DFT results

| Crystal | Space group | Case | Functional | Elastic dipole P at charge -2, Fermi level at the valence band maximum, with Pij = P δij (positive for expansion of the host) [eV] |
|---|---|---|---|---|
| diamond cubic silicon | No. 227 | substitutional Be dopant, in its lowest form at each charge | HSE | -4.6 |